We ran PBE on D022 Al$_{3}$V(100) surface (I4/mmm) (3.8 Å thick) and found that its net magnetization is 0.40 Bohr magnetons per atom.